First-principles data

Calculations on TlBi2CuS4 (Cm) (element: Cu, temperature: 600, vacancies: 0) with PET-MAD corrected by r²SCAN, by classical dynamics yield a log Dtr (or upper bound) for Cu in the ideal lattice at T = 600 K of -5.42 log₁₀ of cm²/s, a base-10 logarithm of the copper ion conductivity (or its upper limit) in the pristine crystal at 600 K from molecular dynamics using a DFT-corrected interatomic potential of -1.15 S/cm and a Cu diffusion activation energy Ea (pristine crystal, MD with a DFT-corrected MLIP) of 0.21 eV.